Calculations on Ru2Ag (R32) with r²SCAN yield a mean atomic volume of 15 Å3/atom.
With r2SCAN+rVV10, we obtain for orthorhombic MgInNO (Pmc2_1) a calculated minimum direct band gap of 0.951 eV.
With r²SCAN, we obtain for Ag6AsPS8 (Pm) a lowest zone-centre optic mode frequency (negative when imaginary) of 24.85 cm⁻¹.
Calculations on rhombohedral LaSF (R-3m) with PBEsol yield an enthalpy of formation of -3.0 eV/atom.